## Cu2TiTe3 [C2/m, #12]
DFT (r2SCAN) results
mean screening shift of Te 3d5/2: 0.65 eV